Relaxed structures from a DFT study of Ru on Si's site at the perfect screw dislocation in Si (Fd-3m)

They can include metastable forms and reference structures, such as a clean host or a free molecule. Learned potentials proposed many of the starting structures, and made any amorphous part.

The defect in the dipole's cell (RuSi575, charge -2), relaxed in r2SCAN:
576
Lattice="20.3435 -18.8596 1.9249 19.8426 18.8596 -1.9245 0 0 15.3992" pbc="T T T"
Si 28.898 9.799 -0.967
Si 13.281 8.981 -0.692
Si 26.672 9.033 -0.743
Si 13.28 6.623 -0.626
Si 15.503 9.784 -0.552
Si 24.416 12.998 -0.581
Si 17.767 5.879 -0.461
Si 24.456 5.908 -0.541
Si 19.988 6.682 -0.453
Si 19.976 9.039 -0.495
Si 22.2 9.838 -0.541
Si 15.495 12.143 -0.52
Si 22.19 12.198 -0.488
Si 17.717 12.94 -0.444
Si 17.796 3.524 -0.32
Si 17.69 15.296 -0.314
Si 19.904 16.105 -0.291
Si 13.569 -0.452 0.049
Si 15.734 0.366 -0.028
Si 39.036 0.384 0.01
Si 19.837 18.458 -0.046
Si 26.708 -0.392 0.092
Si 5.593 0.441 0.08
Si 24.657 -3.509 0.406
Si 13.503 -2.813 0.359
Si 5.488 2.787 0.357
Si 34.517 3.483 0.388
Si 26.882 -2.722 0.547
Si 32.311 2.654 0.521
Si 11.319 -3.707 0.641
Si 7.72 3.515 0.607
Si 11.308 -6.027 0.713
Si 7.714 5.892 0.702
Si 29.155 -6.632 0.833
Si 28.885 0.141 0.776
Si 30.024 6.623 0.816
Si 30.02 8.99 0.905
Si 9.057 -6.7 1.036
Si 27.862 3.416 1.035
Si 9.928 6.667 1.048
Si 9.928 9.034 0.967
Si 27.812 5.803 1.081
Si 31.352 -5.809 1.161
Si 31.313 -3.41 1.18
Si 12.159 9.795 1.181
Si 25.556 9.829 1.22
Si 12.206 2.681 1.35
Si 14.411 5.851 1.344
Si 25.549 12.197 1.291
Si 6.762 -2.668 1.376
Si 16.635 6.651 1.438
Si 23.337 6.694 1.393
Si 16.625 9.008 1.388
Si 23.325 9.052 1.364
Si 18.848 9.809 1.429
Si 14.373 12.932 1.393
Si 4.544 -3.495 1.497
Si 33.557 -2.763 1.534
Si 25.612 2.748 1.502
Si 14.427 3.492 1.492
Si 21.112 5.9 1.477
Si 18.835 12.165 1.473
Si 21.056 12.966 1.461
Si 10.284 -0.551 1.603
Si 18.921 2.736 1.638
Si 21.135 3.543 1.611
Si 21.024 15.321 1.603
Si 33.413 -0.408 1.792
Si 23.331 -0.395 1.94
Si 2.188 0.413 1.906
Si 12.403 0.356 1.882
Si 18.988 0.385 1.904
Si 25.495 0.407 1.889
Si 35.659 0.366 1.912
Si 16.781 -0.431 1.955
Si 6.674 -0.341 2.026
Si 19.154 -16.122 2.178
Si 21.366 -15.308 2.2
Si 21.282 -3.542 2.214
Si 16.831 -2.785 2.187
Si 21.35 -12.952 2.33
Si 19.092 -6.699 2.338
Si 14.618 -3.593 2.289
Si 23.493 -2.735 2.264
Si 35.655 2.711 2.256
Si 4.361 3.575 2.284
Si 16.886 -12.215 2.369
Si 23.569 -12.146 2.407
Si 16.882 -9.859 2.42
Si 23.571 -9.787 2.441
Si 19.101 -9.055 2.38
Si 14.629 -5.95 2.417
Si 21.309 -5.895 2.351
Si 14.667 -13.02 2.455
Si 25.799 -6.621 2.52
Si 10.154 -2.777 2.509
Si 31.16 3.477 2.544
Si 12.411 -9.11 2.613
Si 25.791 -8.977 2.58
Si 12.415 -6.758 2.624
Si 28.054 -3.483 2.603
Si 28.037 -5.851 2.71
Si 8.816 2.87 2.654
Si 31.149 5.837 2.691
Si 8.709 0.563 2.93
Si 28.898 9.804 2.881
Si 7.937 -5.877 3.027
Si 28.905 2.839 3.039
Si 11.061 5.858 3.041
Si 32.495 -6.706 3.085
Si 28.751 0.515 3.126
Si 26.699 6.623 3.071
Si 26.681 9.003 3.096
Si 7.946 -3.505 3.15
Si 30.274 -2.754 3.217
Si 11.063 3.49 3.182
Si 13.285 6.648 3.226
Si 13.275 9.013 3.158
Si 24.457 5.905 3.308
Si 15.504 9.79 3.297
Si 22.197 9.832 3.304
Si 15.491 12.147 3.328
Si 24.411 12.989 3.254
Si 34.695 -3.57 3.44
Si 24.483 3.551 3.425
Si 17.76 5.872 3.386
Si 19.982 6.676 3.391
Si 19.972 9.033 3.351
Si 22.187 12.191 3.358
Si 17.712 12.946 3.406
Si 3.393 -2.723 3.48
Si 15.566 2.703 3.475
Si 17.784 3.515 3.524
Si 17.685 15.304 3.539
Si 36.912 -2.777 3.552
Si 22.261 2.76 3.551
Si 19.9 16.107 3.563
Si 3.238 -0.381 3.819
Si 26.69 -0.365 3.824
Si 36.853 -0.422 3.78
Si 15.605 0.359 3.83
Si 22.274 0.411 3.84
Si 39.067 0.383 3.836
Si 19.824 18.458 3.83
Si 13.38 -0.459 3.93
Si 20.089 -0.404 3.863
Si 5.404 0.435 3.898
Si 32.5 0.359 3.882
Si 22.494 -16.095 4.099
Si 18.03 -15.345 4.138
Si 17.95 -3.571 4.128
Si 20.16 -2.756 4.107
Si 13.488 -2.805 4.207
Si 5.475 2.794 4.208
Si 34.519 3.484 4.244
Si 18.01 -12.989 4.272
Si 24.691 -12.93 4.335
Si 20.229 -12.181 4.266
Si 20.224 -9.824 4.307
Si 15.755 -6.73 4.33
Si 22.438 -6.662 4.302
Si 17.972 -5.926 4.257
Si 24.633 -3.498 4.256
Si 30.415 -0.586 4.27
Si 13.538 -12.251 4.427
Si 15.757 -9.087 4.36
Si 22.445 -9.02 4.352
Si 24.659 -5.857 4.402
Si 26.853 -2.692 4.391
Si 32.296 2.681 4.387
Si 26.913 -12.146 4.507
Si 13.539 -9.898 4.494
Si 26.915 -9.791 4.522
Si 11.265 -5.912 4.548
Si 11.257 -3.534 4.455
Si 7.659 3.687 4.494
Si 7.673 6.006 4.57
Si 29.151 -6.679 4.699
Si 30.022 6.646 4.678
Si 29.144 -9.037 4.768
Si 9.932 9.031 4.826
Si 30.021 9.007 4.756
Si 9.051 -6.688 4.891
Si 9.925 6.673 4.896
Si 31.406 -6.017 5.02
Si 27.8 5.88 5.004
Si 25.548 9.834 5.049
Si 31.411 -3.701 5.092
Si 27.808 3.517 5.076
Si 12.163 9.78 5.068
Si 25.538 12.197 5.132
Si 6.771 -2.7 5.196
Si 12.216 2.653 5.229
Si 14.409 5.844 5.193
Si 23.33 6.696 5.238
Si 16.625 9.007 5.238
Si 23.321 9.053 5.21
Si 4.55 -3.511 5.334
Si 14.436 3.478 5.347
Si 21.106 5.903 5.323
Si 16.635 6.647 5.289
Si 18.85 9.808 5.278
Si 18.838 12.167 5.321
Si 14.382 12.919 5.257
Si 21.062 12.969 5.309
Si 33.595 -2.806 5.387
Si 25.579 2.78 5.374
Si 8.688 0.532 5.453
Si 18.914 2.738 5.482
Si 21.13 3.548 5.453
Si 21.033 15.328 5.451
Si 6.569 -0.375 5.732
Si 33.655 -0.448 5.719
Si 18.961 0.386 5.736
Si 25.615 0.437 5.721
Si 16.774 -0.432 5.761
Si 23.412 -0.377 5.785
Si 2.191 0.411 5.805
Si 35.824 0.358 5.778
Si 12.303 0.326 5.877
Si 19.166 -16.125 6.023
Si 21.378 -15.316 6.047
Si 16.824 -2.784 6.028
Si 14.614 -3.595 6.134
Si 21.284 -3.533 6.068
Si 23.497 -2.72 6.124
Si 35.674 2.701 6.102
Si 4.36 3.573 6.14
Si 21.357 -12.959 6.179
Si 16.884 -12.215 6.221
Si 19.1 -9.052 6.232
Si 19.092 -6.696 6.192
Si 21.311 -5.889 6.204
Si 14.663 -13.019 6.317
Si 23.575 -12.155 6.258
Si 16.879 -9.857 6.272
Si 23.568 -9.799 6.291
Si 14.631 -5.95 6.259
Si 12.409 -9.095 6.438
Si 25.795 -9.016 6.425
Si 12.409 -6.737 6.427
Si 25.788 -6.654 6.365
Si 28.009 -3.51 6.427
Si 8.823 2.756 6.362
Si 31.131 3.471 6.423
Si 10.164 -2.886 6.501
Si 31.139 5.841 6.544
Si 28.014 -5.873 6.557
Si 30.388 -0.611 6.722
Si 28.895 9.811 6.734
Si 10.267 -0.579 6.778
Si 7.92 -5.875 6.882
Si 11.044 5.852 6.889
Si 26.656 6.724 6.933
Si 26.659 9.069 6.949
Si 32.505 -6.729 7.009
Si 7.916 -3.507 7.027
Si 30.263 -2.916 6.953
Si 28.91 2.747 7.008
Si 11.031 3.483 7.006
Si 13.282 8.979 7.019
Si 13.281 6.621 7.078
Si 24.418 12.992 7.11
Si 17.769 5.88 7.239
Si 24.442 5.926 7.161
Si 19.991 6.681 7.245
Si 19.977 9.039 7.203
Si 15.504 9.781 7.151
Si 22.203 9.837 7.155
Si 15.497 12.14 7.189
Si 22.191 12.196 7.21
Si 34.703 -3.587 7.314
Si 3.41 -2.725 7.322
Si 15.587 2.712 7.335
Si 24.456 3.572 7.294
Si 17.718 12.939 7.259
Si 36.915 -2.782 7.416
Si 22.241 2.768 7.401
Si 17.801 3.525 7.381
Si 17.691 15.295 7.396
Si 19.904 16.105 7.412
Si 32.41 0.306 7.613
Si 3.363 -0.38 7.682
Si 20.065 -0.401 7.698
Si 26.644 -0.38 7.718
Si 36.867 -0.432 7.695
Si 15.736 0.368 7.677
Si 22.263 0.416 7.658
Si 39.057 0.383 7.713
Si 19.833 18.457 7.669
Si 13.571 -0.45 7.751
Si 5.589 0.439 7.781
Si 28.764 0.539 7.934
Si 22.492 -16.093 7.96
Si 18.042 -15.341 7.981
Si 17.941 -3.564 7.976
Si 20.152 -2.753 7.956
Si 18.016 -12.987 8.12
Si 20.234 -12.181 8.111
Si 17.966 -5.921 8.107
Si 24.642 -3.504 8.103
Si 13.505 -2.81 8.059
Si 5.487 2.786 8.059
Si 34.527 3.465 8.083
Si 24.693 -12.93 8.195
Si 20.226 -9.824 8.155
Si 15.753 -9.084 8.212
Si 22.446 -9.019 8.2
Si 15.747 -6.726 8.182
Si 22.439 -6.662 8.152
Si 24.66 -5.862 8.248
Si 32.308 2.642 8.209
Si 13.528 -12.235 8.28
Si 13.526 -9.871 8.343
Si 11.32 -3.703 8.341
Si 26.862 -2.701 8.255
Si 7.719 3.512 8.309
Si 26.907 -12.127 8.406
Si 26.912 -9.777 8.401
Si 11.308 -6.022 8.413
Si 7.713 5.889 8.406
Si 30.024 6.662 8.534
Si 29.147 -9.031 8.623
Si 29.147 -6.669 8.55
Si 30.026 9.022 8.609
Si 9.057 -6.691 8.736
Si 9.927 9.028 8.678
Si 27.77 5.996 8.837
Si 9.928 6.662 8.753
Si 31.367 -5.909 8.89
Si 27.765 3.678 8.888
Si 12.16 9.782 8.902
Si 25.552 9.843 8.927
Si 31.347 -3.547 8.994
Si 14.412 5.852 9.048
Si 25.547 12.207 8.992
Si 6.762 -2.67 9.074
Si 12.207 2.682 9.051
Si 16.637 6.651 9.139
Si 23.333 6.703 9.102
Si 16.627 9.008 9.091
Si 23.323 9.06 9.067
Si 18.851 9.807 9.13
Si 14.373 12.928 9.103
Si 4.545 -3.5 9.192
Si 33.576 -2.802 9.24
Si 25.58 2.793 9.218
Si 14.429 3.493 9.194
Si 21.112 5.903 9.182
Si 18.837 12.164 9.176
Si 21.058 12.965 9.161
Si 10.285 -0.549 9.302
Si 18.925 2.739 9.343
Si 21.14 3.547 9.321
Si 21.025 15.32 9.305
Si 33.467 -0.462 9.568
Si 23.34 -0.376 9.627
Si 2.185 0.412 9.613
Si 12.403 0.357 9.584
Si 18.991 0.389 9.622
Si 25.506 0.44 9.562
Si 35.691 0.35 9.625
Si 16.784 -0.427 9.664
Si 6.673 -0.343 9.726
Si 19.163 -16.123 9.876
Si 21.372 -15.308 9.899
Si 21.283 -3.535 9.913
Si 16.834 -2.781 9.89
Si 21.352 -12.952 10.031
Si 19.093 -6.699 10.039
Si 14.622 -3.588 9.991
Si 23.492 -2.718 9.963
Si 35.665 2.699 9.956
Si 4.361 3.576 9.985
Si 16.885 -12.222 10.069
Si 23.569 -12.146 10.108
Si 16.879 -9.863 10.12
Si 23.57 -9.788 10.142
Si 19.1 -9.056 10.08
Si 14.634 -5.943 10.118
Si 21.311 -5.89 10.053
Si 14.662 -13.03 10.156
Si 25.794 -6.623 10.219
Si 10.154 -2.774 10.209
Si 31.171 3.473 10.248
Si 12.417 -9.093 10.316
Si 25.787 -8.978 10.281
Si 12.419 -6.744 10.325
Si 28.047 -3.487 10.292
Si 28.027 -5.851 10.408
Si 28.828 0.553 10.404
Si 8.815 2.869 10.355
Si 31.162 5.838 10.384
Si 8.708 0.562 10.629
Si 28.899 9.822 10.59
Si 7.936 -5.87 10.728
Si 28.919 2.855 10.716
Si 11.061 5.857 10.745
Si 32.497 -6.723 10.834
Si 26.683 6.701 10.835
Si 26.671 9.059 10.827
Si 7.946 -3.501 10.85
Si 30.249 -2.73 10.898
Si 11.063 3.489 10.883
Si 13.286 6.645 10.933
Si 13.276 9.009 10.872
Si 24.457 5.923 11.022
Si 15.505 9.791 11.001
Si 22.198 9.834 11.009
Si 15.491 12.148 11.037
Si 24.413 12.989 10.961
Si 17.761 5.873 11.088
Si 19.983 6.677 11.096
Si 19.974 9.034 11.054
Si 22.188 12.192 11.06
Si 17.713 12.946 11.109
Si 34.69 -3.575 11.17
Si 3.395 -2.728 11.179
Si 15.568 2.703 11.177
Si 17.786 3.516 11.228
Si 24.488 3.568 11.159
Si 17.682 15.303 11.246
Si 36.906 -2.778 11.261
Si 22.271 2.767 11.266
Si 19.897 16.108 11.265
Si 26.811 -0.317 11.409
Si 3.239 -0.384 11.522
Si 36.83 -0.427 11.523
Si 15.606 0.36 11.535
Si 19.821 18.459 11.535
Si 13.38 -0.457 11.632
Si 20.125 -0.396 11.573
Si 32.415 0.321 11.591
Si 5.404 0.435 11.599
Si 22.323 0.418 11.556
Si 39.049 0.381 11.551
Si 22.494 -16.095 11.802
Si 18.036 -15.348 11.832
Si 17.959 -3.565 11.829
Si 20.172 -2.75 11.812
Si 24.657 -3.469 11.943
Si 13.491 -2.802 11.908
Si 30.263 -0.534 11.856
Si 5.474 2.795 11.909
Si 34.531 3.478 11.933
Si 18.013 -12.99 11.972
Si 24.692 -12.928 12.036
Si 20.232 -12.178 11.965
Si 20.228 -9.819 12.007
Si 15.76 -6.725 12.03
Si 22.45 -6.649 12.002
Si 17.978 -5.921 11.958
Si 13.546 -12.245 12.126
Si 15.762 -9.083 12.061
Si 22.45 -9.01 12.052
Si 24.672 -5.833 12.099
Si 26.873 -2.64 12.071
Si 32.325 2.66 12.073
Si 26.913 -12.141 12.208
Si 13.545 -9.891 12.193
Si 26.916 -9.784 12.223
Si 11.268 -5.903 12.25
Si 11.259 -3.528 12.155
Si 7.659 3.689 12.194
Si 7.674 6.01 12.27
Si 29.147 -6.661 12.402
Si 30.041 6.645 12.378
Si 29.142 -9.021 12.47
Si 9.931 9.041 12.524
Si 30.029 9.005 12.45
Si 9.053 -6.674 12.593
Si 9.925 6.681 12.596
Si 31.381 -5.95 12.733
Si 27.831 5.854 12.7
Si 31.348 -3.62 12.828
Si 27.894 3.481 12.791
Si 12.157 9.805 12.768
Si 25.545 9.848 12.78
Si 25.537 12.206 12.849
Si 6.772 -2.7 12.897
Si 12.216 2.652 12.928
Si 14.41 5.839 12.895
Si 16.626 9.006 12.939
Si 23.32 9.056 12.918
Si 4.551 -3.512 13.036
Si 14.436 3.475 13.047
Si 21.106 5.903 13.029
Si 16.634 6.646 12.99
Si 23.328 6.699 12.95
Si 18.851 9.808 12.979
Si 18.84 12.167 13.021
Si 14.373 12.935 12.956
Si 21.063 12.97 13.01
Si 33.558 -2.788 13.089
Si 25.643 2.79 13.082
Si 21.035 15.328 13.15
Si 8.689 0.532 13.152
Si 18.917 2.738 13.185
Si 21.131 3.548 13.162
Si 6.57 -0.374 13.431
Si 18.976 0.386 13.437
Si 25.778 0.448 13.395
Si 16.784 -0.431 13.461
Si 23.528 -0.36 13.487
Si 33.511 -0.447 13.487
Si 35.719 0.345 13.5
Si 2.189 0.412 13.506
Si 12.299 0.325 13.578
Si 19.16 -16.125 13.727
Si 21.374 -15.314 13.748
Si 16.828 -2.782 13.728
Si 14.617 -3.593 13.834
Si 21.307 -3.521 13.769
Si 23.528 -2.708 13.822
Si 35.658 2.695 13.809
Si 4.359 3.577 13.839
Si 21.359 -12.955 13.879
Si 16.887 -12.213 13.92
Si 19.104 -9.047 13.932
Si 19.101 -6.689 13.892
Si 21.321 -5.879 13.903
Si 14.671 -13.022 14.013
Si 23.579 -12.145 13.957
Si 16.884 -9.855 13.972
Si 23.579 -9.784 13.99
Si 14.634 -5.947 13.958
Si 12.414 -9.091 14.136
Si 25.806 -8.986 14.122
Si 12.412 -6.734 14.126
Si 25.816 -6.615 14.062
Si 28.088 -3.398 14.095
Si 8.823 2.757 14.06
Si 31.185 3.47 14.084
Si 28.039 -5.787 14.248
Si 10.163 -2.885 14.202
Si 31.167 5.831 14.235
Ru 30.074 -0.087 14.357
Si 10.265 -0.579 14.48
Si 29.121 2.359 14.467
Si 7.92 -5.871 14.588
Si 30.276 -2.441 14.559
Si 11.044 5.854 14.585
Si 26.684 6.674 14.635
Si 32.489 -6.695 14.704
Si 7.916 -3.504 14.729
Si 11.031 3.484 14.704
Si 34.683 -3.57 15.009
Si 3.412 -2.724 15.023
Si 15.584 2.709 15.033
Si 24.475 3.552 14.99
Si 36.9 -2.776 15.115
Si 22.256 2.763 15.101
Si 32.116 0.314 15.333
Si 22.309 0.41 15.344
Si 3.367 -0.379 15.379
Si 20.096 -0.4 15.389
Si 36.837 -0.425 15.384
Si 22.49 -16.092 15.66
Si 18.027 -15.347 15.683
Si 17.949 -3.561 15.674
Si 20.162 -2.751 15.653
Si 18.013 -12.99 15.82
Si 20.231 -12.182 15.811
Si 17.971 -5.917 15.805
Si 24.696 -12.924 15.894
Si 20.227 -9.825 15.854
Si 15.759 -9.077 15.911
Si 22.447 -9.019 15.898
Si 15.752 -6.722 15.88
Si 22.444 -6.663 15.85
Si 24.666 -5.863 15.946
Si 13.54 -12.227 15.974
Si 13.535 -9.867 16.038
Si 26.91 -12.116 16.103
Si 26.918 -9.762 16.096
Si 29.15 -9.002 16.315
